Sc3AlGaN5 (space group Imm2) / DFT-PBEsol / calculated direct gap E_g,dir: 1.005 eV